Calculated properties

## the aqueous oxidation of the Si-Si bond of SiF3-SiH3 (a cluster model of silicon) by H2O2, 3 further explicit waters, etchant at 1 mol/L, multistep oxidation
ωB97M-V/SMD//B3LYP-D4 results
remark: this method missed its lab check
electronic energy change on forming the reactant complex from the isolated reactants: -27.0 kJ/mol
Eel(TS1, Si-O formation) − Eel(separated reactants): -21.0 kJ/mol
ΔE_elec of the first intermediate (adduct) vs. separated reactants: -22.2 kJ/mol
ΔE_elec of the H-transfer transition state TS2 vs. separated reactants: -21.0 kJ/mol
relative electronic energy of the second intermediate (adduct, separated reactants set to zero): -25.1 kJ/mol
electronic energy of the third transition state relative to the separated reactants (Si-O forms, Si-Si breaks, O-O breaks and H transfer): 6.0 kJ/mol

## the gas-phase reaction HfCp2Cl2 + B(OH)(OSiH3)2 → Hf(OB(OSiH3)2)CpCl2 + CpH, second reactant: a molecular model of boron's hydroxyl; surface modeled: silica
PW6B95-D3(BJ)//ωB97X-D3(BJ) results
remark: not checked against measurements
ΔH_rxn at 298 K: 7.7 kJ/mol

## splitting of chemisorbed CH2C into adsorbed CHC and a hydrogen adatom on Si-terminated CoSi2(111)
rev-vdW-DF2 results
C-H bond length in the transition state (breaking bond): 1.51 angstrom
magnitude of the TS imaginary frequency with the slab atoms held fixed: 821 cm⁻¹
Bader charge on the adsorbate in the transition state (net): -2.13 e
ΔZPE‡ (forward): -0.11 eV

## gaseous NEtMe2, name: ethyldimethylamine
binary-encounter-Bethe (BEB) theory on Hartree-Fock orbitals with an ωB97M-V threshold results
remark: not checked against measurements
Maxwellian-averaged ionization rate coefficient at an electron temperature of 2 eV: 3.6e-16 m³/s
Maxwellian-averaged ionization rate coefficient at an electron temperature of 3 eV: 2.5e-15 m³/s
Maxwellian-averaged ionization rate coefficient at an electron temperature of 5 eV: 1.6e-14 m³/s
Maxwellian-averaged ionization rate coefficient at an electron temperature of 10 eV: 8.6e-14 m³/s

## Co_6 on clean β-Si3N4(0001), lowest-energy isomer identified, without surface reaction
PBEsol results
remark: the same calculation in r2SCAN+rVV10 missed its lab check; an atom lies within the surface; the surface is metastable, as it has a lower form
detachment energy of one atom to an isolated adatom: 0.15 eV

## gas-phase dissociative electron attachment e⁻ + InMe2(dmae) → InMe2⁻ + dmae, dmae: 2-dimethylaminoethoxo
PBE0-D3(BJ)//ωB97X-D3(BJ) results
remark: not checked against measurements
thermochemical threshold at 0 K: 2.61 eV

## tetragonal (P42/nmc) HfO2 with Y on 12.5% of the cation sites and compensating vacancies on 3.12% of the O sites, with the dopants filling adjacent cation planes in turn, normal to the polar phase's a axis, unstrained Hf28Y4O62 supercell
r2SCAN results
remark: the same calculation in r2SCAN+rVV10 missed its lab check; the tetragonal cell is distorted, and is tetragonal only on average
relative energy with respect to the ferroelectric Pca2_1 phase: -15.8 meV per formula unit

## gaseous ZnHCl⁻, doublet, anion of: chlorohydridozinc
ωB97X-D3(BJ) results
zero-point energy: 0.137 eV

## dissociation of adsorbed CH3CH(CH3)OH into adsorbed CH3C(CH3)OH and H on Ru(0001) at an EtCp precoverage of 1.9 nm⁻², supercell area of 1.59 nm²
rev-vdW-DF2 results
remark: this method missed its lab check on clean surfaces' barriers; the clean surface's cell may differ in width
transition-state destabilisation relative to the clean surface, both energies referenced to the gas (positive = less stable): 0.36 eV

## OZn (#186), shear displacement of 1/3[-12-10] across the (10-10) slip plane, slip plane between atomic planes 1.87 Å apart, n = 2×10²⁰ cm⁻³
PBEsol on r2SCAN geometries results
remark: not checked against measurements
γus (normal relaxation only): 1088 mJ/m²

## W in place of one Cu atom in the top plane of the Cu(111) surface
RPBE on rescaled rev-vdW-DF2 geometries results
remark: the same calculation in rev-vdW-DF2 missed its lab check on pure metals
E_sub (W replacing Cu, solid W and Cu as references): 2.77 eV
energy of the impurity at this site relative to the same kind of site 4.1 Å deep (negative means more stable here): 0.63 eV

## Ir (#225), C interstitial at the (111) intrinsic stacking fault
PBEsol on r2SCAN geometries results
remark: not checked against measurements
minimum segregation energy over the fault sites (E_seg < 0 when bound): 0.158 eV
segregation energy at the lowest-energy site near the fault (negative = bound): 0.013 eV